Simulation summary

Calculations on the gallium self-interstitial in IGZO [P2/m, monoclinic] (Ga and Zn ordered in rows, charge +2, spin 1/2, about Cs symmetry, nucleus: Zn with 5 O at 1.93 to 2.14 Å, 4.81 Å from the atom with the most spin, mean of 2 alike) with r2SCAN on HSE06 geometries (remark: this charge is never the stable one) yield a net spin on the atom (in its Voronoi cell) of 0.006 electrons.
Calculations on the reaction Ru(tmm)* + O* → Ru* + CH2C(CH2)CH2O* on Ru(10-11) (tmm: trimethylenemethane) with harmonic transition-state theory on r2SCAN+rVV10//rev-vdW-DF2 (remark: the same calculation in rev-vdW-DF2 missed its lab check on barriers; the saddle is only one stage's, and another may be higher; DFT didn't follow the whole path) yield a log10 of the forward rate constant in s⁻¹ (200 °C, per site at unit coverages) of -12.3, a log10 of the forward rate constant in s⁻¹ (300 °C, per site at unit coverages) of -7.8, a log10 of the forward rate constant in s⁻¹ (400 °C, per site at unit coverages) of -4.6 and a log10 of the backward rate constant in s⁻¹ (300 °C, per site at unit coverages) of 2.3.